{"formula": "Si–N bond cleavage by aqueous OH⁻ in the silicon nitride cluster model Si(NH2)2(OH)-NH2", "case": "3 further explicit waters, etchant at 1 mol/L, associative path", "xc": "r²SCAN-D4/SMD//B3LYP-D4", "remark": "this method missed its lab check; the change with temperature is unreliable; ωB97M-V's Si-N barriers are far below those from measured etch rates", "log10(k_Eyring/s⁻¹) per bond at 80 °C with 1 mol/L etchant": 2.2}
{"formula": "abstraction reaction TiF4 + SiCl3 → TiF3 + SiCl3F in the gas phase", "xc": "CCSD(T)//ωB97X-D3(BJ)", "remark": "the same calculation in ωB97M-V missed its lab check on transition metals' reaction enthalpies", "enthalpy of reaction at 298 K [kJ/mol]": -103.2}